Simulation summary

1. SrTiO₃ (amorphous), reaction Ti-O + NH3 → Ti-NH2 + H-O of one molecule with one Ti-O bond, attack on Ti in one TiO4 unit, breaking a representative 1.78 Å bond to O with 1 Ti and 3 Sr neighbors at 99°, 108° and 133° to that bond: transition-state theory on r²SCAN+rVV10 (remark: not checked against measurements; a learned potential made the glass; other bonds change too; may be several orders of magnitude too high; the search is unsure in glasses with a metal; the attacked bond doesn't fully break; no tunnelling or back reaction) reaction rate per bond at 25 °C in equilibrium with a gas reservoir at 1 bar (log10 of the value in s⁻¹) -25.7